Calculated properties

AgLaSb [P6_3/mmc, No. 194] was studied in r2SCAN+rVV10, where its lightness in the CIE L*a*b* color space equals 75, its a* coordinate in CIELAB color space equals 0.00, its yellowness (b*) equals 5 and its chroma in the CIE L*a*b* colour space equals 5.
Within r2SCAN+rVV10, Th2Al2Se [R-3m] is found to have a lightness in the CIE L*a*b* color space of 74, an a* coordinate in CIELAB color space of 4, a yellowness (b*) of 0.00 and a chroma in the CIE L*a*b* colour space of 4.
SnSb [I4mm, No. 107] was studied in r2SCAN+rVV10, where its lightness in the CIE L*a*b* color space equals 87, its a* coordinate in CIELAB color space equals 0.00, its yellowness (b*) equals -2 and its chroma in the CIE L*a*b* colour space equals 2.
Zr6IrZn [R-3] was studied in DFT-r2SCAN, where its lightness in the CIE L*a*b* color space equals 83, its a* coordinate in CIELAB color space equals -1, its yellowness (b*) equals 5 and its chroma in the CIE L*a*b* colour space equals 5.
Within DFT-r2SCAN, InPt2Mg3 [Fd-3m, No. 227] is found to have a lightness in the CIE L*a*b* color space of 84, an a* coordinate in CIELAB color space of -2, a yellowness (b*) of 7 and a chroma in the CIE L*a*b* colour space of 8.
Within DFT-r2SCAN, Ag2Cu [P4/nmm, No. 129] is found to have a lightness in the CIE L*a*b* color space of 92, an a* coordinate in CIELAB color space of 2, a yellowness (b*) of 13 and a chroma in the CIE L*a*b* colour space of 13.
Within DFT-r2SCAN, Sr2PdAu3 [Pmm2] is found to have a lightness in the CIE L*a*b* color space of 70, an a* coordinate in CIELAB color space of -1, a yellowness (b*) of 4 and a chroma in the CIE L*a*b* colour space of 4.
Within DFT-r2SCAN, LaPdGa3 [I4mm] is found to have a lightness in the CIE L*a*b* color space of 80, an a* coordinate in CIELAB color space of 0.00, a yellowness (b*) of 6 and a chroma in the CIE L*a*b* colour space of 6.
AuPd9Sb2 [P4/mmm, No. 123] was studied in DFT-r2SCAN, where its lightness in the CIE L*a*b* color space equals 84, its a* coordinate in CIELAB color space equals -1, its yellowness (b*) equals 2 and its chroma in the CIE L*a*b* colour space equals 3.
Within DFT-r2SCAN, Ga5Ni6Mg [Cmmm, No. 65] is found to have a lightness in the CIE L*a*b* color space of 71, an a* coordinate in CIELAB color space of -3, a yellowness (b*) of 3 and a chroma in the CIE L*a*b* colour space of 4.
Within DFT-r2SCAN, GaPdCaGe2 [I4mm, No. 107] is found to have a lightness in the CIE L*a*b* color space of 79, an a* coordinate in CIELAB color space of 10, a yellowness (b*) of 6 and a chroma in the CIE L*a*b* colour space of 12.
Sn3Pd2RhScY2 [Amm2, No. 38] was studied in DFT-r2SCAN, where its lightness in the CIE L*a*b* color space equals 76, its a* coordinate in CIELAB color space equals -3, its yellowness (b*) equals 2 and its chroma in the CIE L*a*b* colour space equals 3.
Within DFT-r2SCAN, V4Ru5Zn [P4/mmm] is found to have a lightness in the CIE L*a*b* color space of 83, an a* coordinate in CIELAB color space of 0.00, a yellowness (b*) of -1 and a chroma in the CIE L*a*b* colour space of 1.
Mg14CaSi [Amm2, No. 38] was studied in DFT-r2SCAN, where its lightness in the CIE L*a*b* color space equals 94, its a* coordinate in CIELAB color space equals 0.00, its yellowness (b*) equals 0.00 and its chroma in the CIE L*a*b* colour space equals 0.00.
Sn4Pd2Ba3 [C2/m, No. 12] was studied in DFT-r2SCAN, where its lightness in the CIE L*a*b* color space equals 70, its a* coordinate in CIELAB color space equals 5, its yellowness (b*) equals 5 and its chroma in the CIE L*a*b* colour space equals 7.
Within DFT-r2SCAN, Mg4PtSn [C2/c] is found to have a lightness in the CIE L*a*b* color space of 84, an a* coordinate in CIELAB color space of 2, a yellowness (b*) of -1 and a chroma in the CIE L*a*b* colour space of 2.